Calculated properties

Calculations on Se substituting for Sb (site 1 of 3) in Ga4AlSb5 (I-4m2) (1 in 15) with r2SCAN+rVV10 (remark: doubtful: it includes the strain energy of another functional's geometry) yield a ΔE$_{sub}$ of 0.1 eV.